- orthorhombic MgCu2SiS4 [Pmn21], Sb-on-Si substitution (SbSi), on 1 of 4 sublattice sites: r2SCAN meta-GGA energy of substitution 2.7 eV
- monoclinic ordered In0.375Ga0.625Se0.5S0.5 [Pm]: r2SCAN+D3(BJ) electron band mass 0.21 m_0